Calculated properties

α-cristobalite SiO$_{2}$(101) surface with 4.9 single silanol groups per nm², cell's unreacted O-H bonds (5, held in place) around the step O-Hf(C5H5)(NMe2)2* → O-HfH(C5H5)(NMe2)* + MeN=CH2 (earlier: HfCp(NMe2)3 binds at O-H and loses NMe2 as HNMe2), slab model with a cell area of 1.6 nm² by PBEsol Born charges (remark: not checked against measurements; rough, from few k-points) → summed infrared intensity of their stretches (before the step, field normal to the surface) 14 km/mol
4H-SiC(0001) with each surface Si atom singly terminated by hydrogen, cell's unreacted Si-H bonds (7, held in place) around the step Si-H* + HfCl4 → Si-HfCl3* + HCl, slab model with a cell area of 1.0 nm² by PBEsol Born charges (remark: not checked against measurements; the product may have lower forms; rough, from few k-points) → summed infrared intensity of their stretches (after the step, field normal to the surface) 52 km/mol
OH-terminated monoclinic ZrO$_{2}$($\bar{1}$11) (4.5 bridging OH nm⁻²), cell's unreacted O-H bonds (1, held in place) around the step O-H* + HfCl4 → O-HfCl3* + HCl, slab model with a cell area of 1.3 nm² by PBEsol Born charges (remark: not checked against measurements; the product may have lower forms; rough, from few k-points) → summed infrared intensity of their stretches (after the step, field normal to the surface) 6 km/mol
otherwise H-covered Si(110), cell's unreacted Si-H bonds (7, held in place) around the step Cl* + H* → HCl(g) (at two bonded surface atoms (Si-Cl and Ge-H)), 1.3 nm² cell by PBEsol Born charges (remark: not checked against measurements; the product may have lower forms; rough, from few k-points) → summed infrared intensity of their stretches (after the step, field normal to the surface) 49 km/mol
(10$\bar{1}$0) surface of AlN with one NH$_{2}$ group bonded to each outermost aluminum and one hydrogen atom to each outermost nitrogen, cell's unreacted N-H bonds (5, held in place) around the step N-H* + MoO2Cl2 → N-MoO2Cl* + HCl, slab model with a cell area of 0.9 nm² by PBEsol Born charges (remark: not checked against measurements; the product may have lower forms; rough, from few k-points) → summed infrared intensity of their stretches (after the step, field normal to the surface) 101 km/mol
otherwise H-covered Ge(110), cell's unreacted Ge-H bonds (8, held in place) around the step H2S(g) → SH* + H* (at two bonded surface atoms (bare Ge and bare Ge)), 1.4 nm² cell by PBEsol Born charges (remark: not checked against measurements; the product may have lower forms; rough, from few k-points) → summed infrared intensity of their stretches (after the step, field normal to the surface) 113 km/mol
β-Si3N4(0001) with 6.0 NH2 and 6.0 NH per nm², cell's unreacted N-H bonds (11, held in place) around the step N-MoF5* + NH3 → N-MoF4(NH2)* + HF (earlier: MoF6 binds at N-H and loses F as HF; one surface proton had also moved), 1.5 nm² cell by PBEsol Born charges (remark: not checked against measurements; the product may have lower forms; rough, from few k-points) → summed infrared intensity of their stretches (after the step, field normal to the surface) 130 km/mol
hydroxylated α-Al2O3(0001), with 15.3 bridging OH per nm², cell's unreacted O-H bonds (12, held in place) around the step O-H* + HfI4 → O-HfI3* + HI, 1.4 nm² cell by PBEsol Born charges (remark: not checked against measurements; the product may have lower forms; rough, from few k-points) → summed infrared intensity of their stretches (after the step, field normal to the surface) 67 km/mol
hydroxylated wurtzite ZnO(0001) slab carrying 5.6 bridging OH groups per square nanometer, cell's unreacted O-H bonds (4, held in place) around the step O-H* + SiMe3(NMe2) → O-SiMe3* + HNMe2, slab model with a cell area of 1.1 nm² by PBEsol Born charges (remark: not checked against measurements; the slab has an unscreened polarization field; the product may have lower forms; rough, from few k-points) → summed infrared intensity of their stretches (after the step, field normal to the surface) 8 km/mol
H-terminated Si$_{0.5}$Ge$_{0.5}$(100)-(2×1) (one H per dimer atom), cell's unreacted Si-H bonds (1, held in place) around the step Si-H* + Hf(NMe2)4 → Si-Hf(NMe2)3* + HNMe2, slab model with a cell area of 1.2 nm² by PBEsol Born charges (remark: not checked against measurements; one random arrangement of the alloy; the product may have lower forms; rough, from few k-points) → summed infrared intensity of their stretches (after the step, field normal to the surface) 8 km/mol